Within DFT (r2SCAN), tetragonal Ba₂LaCu₂TaO₈ (P4/mmm, tetragonal) is found to have a density of states within about 0.4 eV of the Fermi energy of 0.133 states/eV per atom. Within HSE06@PBE, the (010) surface of SnGeO4 (P21212) (5.1 Å film) is found to have a conduction band minimum below the vacuum level of 6.52 eV.